DD-PBE0 on HSE06 geometries gives substitutional C neighboring substitutional Bi in Ge (germanium) (at the measured lattice, charge 0, spin 1/2, about C3v symmetry) a net spin magnetization summed over all Bi sites of 0.06 electrons, a net spin magnetization summed over all C sites of 0.29 electrons and a net spin magnetization summed over all Ge sites of 0.65 electrons.